First-principles data

Task: estimate the LDA result for HgCd2MgTe4 (P3m1) (ordering with P3m1 symmetry, 30% of pairs unlike).
Answer: energy relative to the P3m1 order with 20% unlike pairs -0.414 meV/atom

Q: What does r2SCAN give for Ba3SrAu2O (C2/m) (-1% uniaxial strain along [010])?
A: The calculated band gap is 0.00 eV.

Task: estimate the vdW-DF2 result for In2CuCoNi2 (P3m1) (remark: doubtful: it includes the strain energy of another functional's geometry).
Answer: energy of formation 0.24 eV per atom

Task: estimate the r2SCAN result for FeNbTa4 (C2/m).
Answer: volume 16.8 Å³ per atom